First-principles data

1. Ta6NbAl [R-3m]: DFT (r2SCAN) enthalpy of formation -0.1 eV/atom
2. LiSi₈ [P-43m]: DFT (r2SCAN) enthalpy of formation 0.1 eV/atom
3. LiTlSb2 [P4/mmm]: r²SCAN+rVV10 enthalpy of formation -0.2 eV/atom
4. defect chalcopyrite ZnGa₂S₄ [I-4]: DFT (r2SCAN) enthalpy of formation -0.9 eV/atom
5. LaNi₂Sb₂ [I4/mmm]: DFT (r2SCAN) enthalpy of formation -0.7 eV/atom
6. Yb3HgPbH2 [I4mm]: DFT (r2SCAN) enthalpy of formation -0.7 eV/atom
7. KLiHfSe₃ [Cmcm]: DFT (r2SCAN) enthalpy of formation -1.6 eV/atom
8. Na2AuSb [Cmcm]: r²SCAN+rVV10 enthalpy of formation -0.5 eV/atom
9. PtTe [R-3m]: rev-vdW-DF2 enthalpy of formation -0.3 eV/atom
10. NbRuB₃ [Cmcm]: DFT (r2SCAN) enthalpy of formation -0.6 eV/atom
11. KEuSnF6 [P-6]: r²SCAN+rVV10 enthalpy of formation -3.3 eV/atom
12. Y₂IrI₂ [P-3m1]: DFT (LDA) enthalpy of formation -1.1 eV/atom
13. CsAgO [Cmcm]: r²SCAN+rVV10 enthalpy of formation -0.8 eV/atom
14. langasite-type Ba₃Ga₂Ge₄O₁₄: DFT (r2SCAN) enthalpy of formation -2.3 eV/atom
15. Tl2SeO4 [Pnma]: r²SCAN+rVV10 enthalpy of formation -0.9 eV/atom [measured: formation enthalpy -151 kcal/mol (298 K)]
16. La₂NiN₂ [I4/mmm]: DFT (r2SCAN) enthalpy of formation -1.3 eV/atom